1. SiGe3O8 (space group Immm), -3% biaxial strain in the (001) plane, other dimensions held: GLLB-SC computed minimum direct energy gap 4.905 eV
2. wurtzite AsGa (space group P6_3mc): PBEsol0 computed minimum direct energy gap 2.153 eV [experiment: AsGa (zincblende, F-43m): band gap 1.4 eV]